First-principles data

compound, symmetry, system, theory, remark, formation energy E_f [eV]
hexagonal In₃Zn₂, "P6₃/mmc, no. 194", "neutral Zn vacancy (VZn), 30-atom host supercell, Zn-rich regime", SevenNet-0 (machine-learned potential), -, 0.18
orthorhombic Ga₂Sc₅Si, "Fmmm, no. 69", "neutral Ga interstitial (Gaᵢ), 32 atoms per supercell, pure elements as reference", HSE06, doubtful: it includes the strain energy of another functional's geometry, 1.02
orthorhombic Zn₃AuBa₂, "Fmmm, no. 69", "neutral Ba vacancy (VBa) (next to 2 Au and 10 Zn), 36 atoms per supercell, pure elements as reference", PBEsol, -, 2.66
Pd6ZnBi, P4/mmm, "neutral Zn-on-Bi antisite, 32-atom cell, from the pure elements", HSE06, doubtful: it includes the strain energy of another functional's geometry, 0.44
rhombohedral Cr₂SrK₂O₈, "R3̄m, no. 166", "neutral O vacancy (VO) (2-fold site), 52 atoms per supercell, pure elements as reference", r2SCAN, doubtful: the cell's symmetry or starting geometry may have kept it from a lower structure, 4.06
tetragonal CaSr₁₁, "P4/mmm, no. 123", "neutral Sr vacancy (VSr) (site 2 of 5), 24-atom host supercell, Sr-rich regime", PBEsol, -, 1.09
cubic ZrBa₂GeO₆, "Fm3̄m, no. 225", "neutral Cu interstitial defect (Cuᵢ), 40 atoms per supercell, pure elements as reference", HSE06, doubtful: it includes the strain energy of another functional's geometry, 7.29
orthorhombic WMnCa₂N₄, "Pmn2₁, no. 31", "neutral Mn antisite on the Ca site (MnCa), 32 atoms per supercell, pure elements as reference", SevenNet-l3i5 (machine-learned potential), -, 2.77
monoclinic Ni₂Co₂GeSi₃, "Pm, no. 6", "neutral Si vacancy (VSi) (next to 4 Co, 2 Ni and 2 Si), 32 atoms per supercell, pure elements as reference", HSE06, doubtful: it includes the strain energy of another functional's geometry, 3.61
monoclinic Ba₄GeBr₄, "C2/m, no. 12", "neutral Ba vacancy (VBa) (next to 5 Br and 1 Ge), 27 atoms per supercell, pure elements as reference", r2SCAN, -, 2.48
Pd2Ag2Al, I4/mmm, "neutral Pd vacancy, 25-atom cell, from the pure elements", PBEsol, -, 1.89
RbLiTe, P4/nmm, "neutral Te vacancy, 48-atom cell, from the pure elements", HSE06, -, 4.40
monoclinic Ag₃PdSc₃O₈, "C2/m, no. 12", "neutral Sc antisite on the Ag site (ScAg) (site 2 of 2), 30 atoms per supercell, pure elements as reference", LDA, doubtful: it includes the strain energy of another functional's geometry, -5.27
trigonal PtSn₄S₁₀, "P3̄m1, no. 164", "neutral S vacancy (VS) (site 2 of 5), 45 atoms per supercell, pure elements as reference", PBEsol, doubtful: it includes the strain energy of another functional's geometry, 1.38
monoclinic Sn₂Si₆C₇Ge, "Cm, no. 8", "neutral Si vacancy (VSi) (site 6 of 6), 32 atoms per supercell, pure elements as reference", HSE06, doubtful: it includes the strain energy of another functional's geometry, 5.92
tetragonal CoRhCaP₂, "I4̄m2, no. 119", "neutral P antisite on the Rh site (PRh), 25 atoms per supercell, pure elements as reference", MACE-MPA-0 (machine-learned potential), -, 2.75
Cd3ZnTe4, Pmc21, "neutral Cu interstitial, 32-atom cell, from the pure elements", LDA, doubtful: it includes the strain energy of another functional's geometry, 1.70
tetragonal Pt₆VTa, "P4/mmm, no. 123", "neutral vanadium antisite on the Ta site, 32 atoms per supercell, pure elements as reference", PBEsol, -, 0.60
tetragonal NbHfPb₂O₆, "I4mm, no. 107", "neutral O vacancy (VO) (site 3 of 3), 30 atoms per supercell, pure elements as reference", r2SCAN, -, 5.02
monoclinic ScSbSeTe₂, "C2/m, no. 12", "neutral Te antisite on the Se site (TeSe) (next to 6 Sb), 30 atoms per supercell, pure elements as reference", rVV10, doubtful: it relaxed to a cell whose proportions differ from the given one's by over 8%, 0.54
hexagonal AlWNb₂C₂, "P6₃mc, no. 186", "neutral C vacancy (VC) (next to 6 Nb), 48 atoms per supercell, pure elements as reference", PET-OMat-S (machine-learned potential), -, 1.13
Sc6Si2Te3Se, P-1, "neutral Te vacancy (site 1 of 2), 36-atom cell, from the pure elements", r2SCAN, -, 3.75
triclinic Nb₂Mg₂O₇, "P1̄, no. 2", "neutral Nb interstitial (Nbᵢ), 44 atoms per supercell, pure elements as reference", AM05, doubtful: it includes the strain energy of another functional's geometry, 1.77
cubic NbVRa₂O₆, "Fm3̄m, no. 225", "neutral Ra vacancy (Vac_Ra), 30 atoms per supercell, pure elements as reference", PBEsol, not the ground state, 4.48
tetragonal Cd₅SSe₄, "I4̄, no. 82", "neutral Cu interstitial defect (Cuᵢ), 30 atoms per supercell, pure elements as reference", PBEsol, -, 1.77
trigonal Pd₆Ca₂Ge₃, "P31m, no. 157", "neutral Pd vacancy (VPd) (10-fold site), 33 atoms per supercell, pure elements as reference", PBEsol, -, 1.45
tetragonal Sn₂Mo, "I4/mcm, no. 140", "neutral Mo vacancy (VMo), 24-atom host supercell, Mo-rich regime", MS-B86bl, doubtful: it includes the strain energy of another functional's geometry, 0.96
rhombohedral TaSr₃LiO₆, "R3̄c, no. 167", "neutral Ta antisite on the Li site (TaLi), 44 atoms per supercell, pure elements as reference", r2SCAN, doubtful: it includes the strain energy of another functional's geometry, 4.05
trigonal PtTiSTe₃, "P3m1, no. 156", "neutral S vacancy (VS), 24 atoms per supercell, pure elements as reference", HSE06+D3(BJ), doubtful: it includes the strain energy of another functional's geometry, 2.70
triclinic ScY₃La₂Te₆, "P1̄, no. 2", "neutral La interstitial (Laᵢ), 36 atoms per supercell, pure elements as reference", LDA, doubtful: it includes the strain energy of another functional's geometry, 0.91
SrMg4La, F-43m, "neutral O interstitial, 24-atom cell, from the pure elements", HSE06, doubtful: it includes the strain energy of another functional's geometry, -4.61
tetragonal Pt₂BaP, "I4₁/amd, no. 141", "neutral Ba vacancy (VBa), 32 atoms per supercell, pure elements as reference", MACE-MPA-0 (machine-learned potential), -, 3.53